transition-state theory on rev-vdW-DF2//r²SCAN+rVV10 gives SnCl4 adsorbed on amorphous SiO₂ with 4.1 OH/nm² (1.45 nm² cell, gas at 10 Pa) (remark: not checked against measurements; one patch of a glass that a learned potential made; the slab has a lower form) a log10 of the equilibrium fractional coverage by the intact molecule at 250 °C, ignoring reactions of -7.3.
transition-state theory on ωB97M-V//r²SCAN+rVV10 gives Mo(CO)6 adsorbed on a full inhibitor layer of butylamine (bound by BuNH2 → C4H11N*; 1.7 per nm²), less one molecule per cell, on NH₂/NH-terminated amorphous Si₃N₄ (4.3 NH₂/nm², 4.3 NH/nm²) (1.16 nm² cell, gas at 10 Pa) (remark: not checked against measurements; one patch of a glass that a learned potential made; the slab has a lower form; with estimated vibrations) a log10 of the equilibrium fractional coverage by the intact molecule at 250 °C, ignoring reactions of -6.9.
transition-state theory on ωB97M-V//r²SCAN+rVV10 predicts that Mo(CO)6 adsorbed on a full inhibitor layer of 1,2,4-triazole (bound by triazole + OH* → C2H2N3* + H2O; 2.7 per nm²), less one molecule per cell, on amorphous Al₂O₃ with 7.2 OH/nm² (1.11 nm² cell, gas at 10 Pa) (remark: not checked against measurements; one patch of a glass that a learned potential made; the slab has a lower form; with estimated vibrations) has a log10 of the equilibrium fractional coverage by the intact molecule at 250 °C, ignoring reactions of -6.8.
transition-state theory on r²SCAN+rVV10 predicts that tetrakis(dimethylamido)hafnium adsorbed on a full inhibitor layer of 1,2-ethanedithiol (bound by ethanedithiol → C2H4* + 2 S* + H2; 2.0 per nm²), less one molecule per cell, on W (110), bare (1.48 nm² cell, gas at 10 Pa) (remark: not checked against measurements; with estimated vibrations) has a log10 of the equilibrium fractional coverage by the intact molecule at 250 °C, ignoring reactions of -5.1.
transition-state theory on optB88-vdW//r²SCAN+rVV10 gives tricarbonyl(trimethylenemethane)ruthenium adsorbed on a full inhibitor layer of 1,2,4-triazole (bound by triazole → C2H3N3*; 3.8 per nm²), less one molecule per cell, on Ru (0001), bare (1.57 nm² cell, gas at 10 Pa) (remark: not checked against measurements; it binds more strongly between the inhibitors; with estimated vibrations) a log10 of the equilibrium fractional coverage by the intact molecule at 250 °C, ignoring reactions of -5.6.